{"formula": "fcc cobalt", "xc": "r²SCAN", "theoretical density [g/cm3]": 9.04, "formation energy with respect to competing phases [meV per atom]": 9, "atomisation energy per atom [eV atom⁻¹]": 4.70, "electronic density of states at the Fermi level N(EF) [per eV per atom]": 0.61, "observed": "density = 8.8 g/cm³ (fcc, 298 K), cohesive energy = 4.28 eV per atom (heat of sublimation at melting point)"}
{"formula": "Zn₃Ta₂O₈", "sg": "C2/c, no. 15", "xc": "GGA-PBEsol", "theoretical density [g/cm3]": 7.17, "formation energy with respect to competing phases [meV per atom]": 1}
{"formula": "AgZnGaTe3", "sg": "C2221", "xc": "r²SCAN", "theoretical density [g/cm3]": 5.78, "formation energy with respect to competing phases [meV per atom]": 9, "atomisation energy per atom [eV atom⁻¹]": 2.74}
{"formula": "barium nickelate", "sg": "P6₃cm, no. 185", "xc": "r²SCAN", "theoretical density [g/cm3]": 6.12, "formation energy with respect to competing phases [meV per atom]": -106, "atomisation energy per atom [eV atom⁻¹]": 5.00}
{"formula": "Hf₂Pd₃Cu", "sg": "P4mm, no. 99", "xc": "r²SCAN", "theoretical density [g/cm3]": 12.50, "formation energy with respect to competing phases [meV per atom]": -17, "atomisation energy per atom [eV atom⁻¹]": 5.52, "electronic density of states at the Fermi level N(EF) [per eV per atom]": 0.30}
{"formula": "Ba₃Lu₂O₆", "sg": "P4₂/ncm, no. 138", "xc": "r²SCAN", "theoretical density [g/cm3]": 7.20, "formation energy with respect to competing phases [meV per atom]": 16, "atomisation energy per atom [eV atom⁻¹]": 6.16}
{"formula": "MgGaAlSe₄", "sg": "I4̄, no. 82", "xc": "r2SCAN+rVV10", "theoretical density [g/cm3]": 4.13, "formation energy with respect to competing phases [meV per atom]": 1, "atomisation energy per atom [eV atom⁻¹]": 3.81}
{"formula": "sodium antimony disulfide", "sg": "C2/m, no. 12", "xc": "r2SCAN+rVV10", "theoretical density [g/cm3]": 3.79, "formation energy with respect to competing phases [meV per atom]": 22, "atomisation energy per atom [eV atom⁻¹]": 3.31, "observed": "NaSbS2 (β, NaCl type, high-temperature modification, Fm-3m): density = 3.6 g/cm³ (X-ray density)"}